At the r²SCAN with HSE06 band edges level, H in an interstitial position (Hᵢ) in Ca6 O8 Sn1 (#225) (in the growth that favours it most) shows a formation energy with the Fermi level at midgap of 0.37 eV.
According to r²SCAN+rVV10 with HSE06 band edges, a C vacancy (V_C) in C₁₁H₁₀O₃ (#4) (site 2a at 0.01 0.0 0.07, in equilibrium with the phases into which the crystal would decompose) (remark: Its formation energy is below zero at every Fermi level, so either the crystal takes up this defect in bulk, or a competing phase that would limit it isn't listed) has a formation energy with the Fermi level at midgap of -0.42 eV.
At the r²SCAN with HSE06 band edges level, H in an interstitial position (Hᵢ) in Cu1 Nb1 O3 (#12) (in the growth that favours it most) shows a formation energy with the Fermi level at midgap of 0.59 eV.
According to r²SCAN+rVV10 with HSE06 band edges, a Sn-on-Bi substitution (Sn_Bi) in Bi1 Ca2 F1 (#14) (in the growth that favours it most) (remark: further charges may be stable) has a formation energy with the Fermi level at midgap of 0.34 eV.